Relaxed structures from a DFT study of RuCl2(CO)3 adsorbed on Al-terminated RuAl(100) precovered with 14.9 Al per nm²

They can include metastable forms and reference structures, such as a clean host or a free molecule. Learned potentials proposed many of the starting structures, and made any amorphous part.

A slab (Al64C3Cl2O3Ru37), relaxed in rev-vdW-DF2 with the first 48 atoms held:
109
Lattice="10.7907 0 0 -4.1503 9.9606 0 0 0 30" pbc="T T F"
Al 0 0 6
Al 4.15 0.83 6
Al 8.3 1.66 6
Al 1.66 2.49 6
Al 5.81 3.32 6
Al -0.83 4.15 6
Al 3.32 4.98 6
Al 7.471 5.81 6
Al 0.83 6.64 6
Al 4.98 7.471 6
Al -1.66 8.3 6
Al 2.49 9.131 6
Ru 2.075 0.415 7.496
Ru 6.225 1.245 7.496
Ru -0.415 2.075 7.496
Ru 3.735 2.905 7.496
Ru 7.886 3.735 7.496
Ru 1.245 4.565 7.496
Ru 5.395 5.395 7.496
Ru -1.245 6.225 7.496
Ru 2.905 7.056 7.496
Ru 7.055 7.886 7.496
Ru 0.415 8.716 7.496
Ru 4.565 9.546 7.496
Al 0 0 8.993
Al 4.15 0.83 8.993
Al 8.3 1.66 8.993
Al 1.66 2.49 8.993
Al 5.81 3.32 8.993
Al -0.83 4.15 8.993
Al 3.32 4.98 8.993
Al 7.471 5.81 8.993
Al 0.83 6.64 8.993
Al 4.98 7.471 8.993
Al -1.66 8.3 8.993
Al 2.49 9.131 8.993
Ru 2.075 0.415 10.489
Ru 6.225 1.245 10.489
Ru -0.415 2.075 10.489
Ru 3.735 2.905 10.489
Ru 7.886 3.735 10.489
Ru 1.245 4.565 10.489
Ru 5.395 5.395 10.489
Ru -1.245 6.225 10.489
Ru 2.905 7.056 10.489
Ru 7.055 7.886 10.489
Ru 0.415 8.716 10.489
Ru 4.565 9.546 10.489
Al 4.151 0.85 11.943
Al 5.791 3.292 11.934
Al 7.491 5.845 11.936
Al -1.689 8.293 11.95
Al 8.304 1.623 11.97
Al 1.651 2.514 11.982
Al -0.793 4.16 11.967
Al 3.26 4.971 11.983
Al 0.859 6.594 11.989
Al 4.969 7.537 11.991
Al 2.543 9.128 11.99
Al 6.614 9.948 11.99
Ru 7.859 3.758 13.411
Ru 5.366 5.424 13.364
Ru 0.422 8.718 13.362
Ru 2.074 0.411 13.495
Ru -0.404 2.072 13.518
Ru 3.731 2.881 13.517
Ru -1.248 6.239 13.537
Ru 6.204 1.255 13.568
Ru 2.943 7.029 13.649
Ru 7.067 7.875 13.582
Ru 1.249 4.567 13.705
Ru 4.549 9.549 13.703
Al 8.279 1.773 14.738
Al 5.799 3.441 14.732
Al -0.924 4.14 14.744
Al 4.149 0.735 14.795
Al 7.382 5.745 14.753
Al 0.766 6.774 14.835
Al -1.546 8.329 14.783
Al 0.068 0.005 14.861
Al 1.695 2.413 14.879
Al 3.44 4.887 14.886
Al 5.076 7.397 14.935
Al 2.335 9.127 14.851
Al 2.878 7.028 16.311
Al 6.162 1.532 16.544
Al 1.162 4.499 16.517
Al 4.542 9.679 16.463
Al 2.188 0.292 16.636
Al -0.541 2.147 16.574
Al 7.923 3.731 16.642
Al -1.456 6.149 16.577
Al 7.324 7.778 16.684
Al 3.871 2.699 16.808
C 0.881 6.878 16.974
C 2.285 9.068 17.021
Al 5.621 5.036 17.085
Al 0.273 8.809 17.215
O 7.204 0.329 17.421
O 0.084 5.702 17.462
Al 4.93 7.484 17.999
Al 1.592 2.408 18.202
Al 3.201 4.973 18.246
Al 6.599 9.924 18.156
Ru 2.367 7.581 18.578
Cl 0.093 8.788 19.445
C 3.343 8.566 19.871
Cl 2.257 5.538 20.191
O 3.816 9.257 20.672

A slab (Al64C3Cl2O3Ru37), relaxed in rev-vdW-DF2 with the first 48 atoms held:
109
Lattice="10.7907 0 0 -4.1503 9.9606 0 0 0 30" pbc="T T F"
Al 0 0 6
Al 4.15 0.83 6
Al 8.3 1.66 6
Al 1.66 2.49 6
Al 5.81 3.32 6
Al -0.83 4.15 6
Al 3.32 4.98 6
Al 7.471 5.81 6
Al 0.83 6.64 6
Al 4.98 7.471 6
Al -1.66 8.3 6
Al 2.49 9.131 6
Ru 2.075 0.415 7.496
Ru 6.225 1.245 7.496
Ru -0.415 2.075 7.496
Ru 3.735 2.905 7.496
Ru 7.886 3.735 7.496
Ru 1.245 4.565 7.496
Ru 5.395 5.395 7.496
Ru -1.245 6.225 7.496
Ru 2.905 7.056 7.496
Ru 7.055 7.886 7.496
Ru 0.415 8.716 7.496
Ru 4.565 9.546 7.496
Al 0 0 8.993
Al 4.15 0.83 8.993
Al 8.3 1.66 8.993
Al 1.66 2.49 8.993
Al 5.81 3.32 8.993
Al -0.83 4.15 8.993
Al 3.32 4.98 8.993
Al 7.471 5.81 8.993
Al 0.83 6.64 8.993
Al 4.98 7.471 8.993
Al -1.66 8.3 8.993
Al 2.49 9.131 8.993
Ru 2.075 0.415 10.489
Ru 6.225 1.245 10.489
Ru -0.415 2.075 10.489
Ru 3.735 2.905 10.489
Ru 7.886 3.735 10.489
Ru 1.245 4.565 10.489
Ru 5.395 5.395 10.489
Ru -1.245 6.225 10.489
Ru 2.905 7.056 10.489
Ru 7.055 7.886 10.489
Ru 0.415 8.716 10.489
Ru 4.565 9.546 10.489
Al 8.327 1.629 11.937
Al -0.786 4.137 11.94
Al 0.856 6.617 11.948
Al 2.52 9.114 11.947
Al 4.119 0.853 11.96
Al 1.668 2.485 12.001
Al 5.751 3.345 11.966
Al 3.332 4.968 12.002
Al 7.427 5.855 11.964
Al 4.994 7.469 12.002
Al -1.693 8.318 11.96
Al -4.145 9.954 11.999
Ru 7.884 3.74 13.341
Ru 6.23 1.242 13.434
Ru -1.236 6.216 13.44
Ru 0.435 8.695 13.423
Ru 1.245 4.559 13.543
Ru 2.915 7.048 13.539
Ru 4.563 9.561 13.545
Ru 2.062 0.419 13.576
Ru -0.433 2.087 13.576
Ru 3.737 2.907 13.636
Ru 7.057 7.881 13.623
Ru 5.379 5.413 13.664
Al 4.215 0.75 14.739
Al -1.568 8.26 14.75
Al 8.228 1.739 14.754
Al 5.934 3.28 14.778
Al -0.911 4.186 14.765
Al 7.563 5.713 14.782
Al 0.806 6.66 14.787
Al 2.449 9.142 14.779
Al 10.765 0.024 14.919
Al 1.616 2.501 14.925
Al 3.251 4.992 14.925
Al 4.942 7.547 14.916
Al 2.246 0.293 16.539
Al 3.887 2.714 16.534
Al 5.511 5.341 16.488
Al -0.678 2.239 16.634
Al 7.292 7.794 16.567
Al 6.187 1.216 16.676
Al 1.022 4.699 16.733
Al -1.235 6.231 16.732
Al 4.349 9.765 16.676
Al 0.394 8.724 16.776
Al 7.754 3.776 16.932
Al 2.634 7.166 16.871
Al 0.035 0.039 18.045
Al 1.618 2.418 18.035
Al 5.056 7.559 17.969
Al 3.406 4.811 18.093
Cl 7.283 4.044 19.211
O 4.38 1.642 20.237
C 4.569 2.781 20.224
Cl 5.44 7.062 20.153
Ru 4.919 4.61 20.281
C 3.189 4.974 20.856
O 2.146 5.179 21.313
C 5.871 4.534 22.016
O 6.188 4.396 23.111
